Task: estimate the PBE result for a Co1 Ge3 Hf3 Pd2(010) slab (Amm2) (5.9 Å slab).
Answer: surface energy per unit area 2.0 J/m²

Q: What does PBE give for a trigonal Te(0001) slab (P3_121) (7.9 Å slab) (remark: doubtful: it includes the strain energy of another functional's geometry)?
A: The surface energy per unit area is 0.6 J/m².

Q: What does MACE-MPA-0 (machine-learned potential) give for a Ge1 Hf1 Si3 Ti1(100) slab (C2) (6.5 Å slab)?
A: The surface energy per unit area is 1.5 J/m².

Task: estimate the PW91 result for an Al2 C1 S1(11-20) slab (R3m) (6.9 Å slab) (remark: doubtful: it includes the strain energy of another functional's geometry).
Answer: surface energy per unit area 1.2 J/m²

Q: What does r²SCAN give for the (11-20) surface of TaP (P-6m2) (11.5 Å film) (remark: doubtful: it includes the strain energy of another functional's geometry)?
A: The surface energy per unit area is 2.7 J/m².

Task: estimate the MACE-MPA-0 (machine-learned potential) result for a Co1 Fe1 Ni1(010) slab (Imm2) (8.8 Å slab).
Answer: surface energy per unit area 2.5 J/m²

Q: What does PBEsol give for an Al1 In1 N4 Sc2(010) slab (C2/m) (7.9 Å slab) (remark: doubtful: it includes the strain energy of another functional's geometry)?
A: The surface energy per unit area is 2.4 J/m².

Q: What does r2SCAN+rVV10 give for the (100) surface of W4Mo (C2/m) (12.9 Å film) (remark: doubtful: it includes the strain energy of another functional's geometry)?
A: The surface energy per unit area is 4.1 J/m².